Computed values

At the DFT-r2SCAN level, Er3CuSiS7 in P63 (remark: 4f moments left out) shows a net moment of 0.00 μB/atom.
At the DFT-r2SCAN level, CsB(OH)4·2H2O in C2 shows a net moment of 0.00 μB/atom.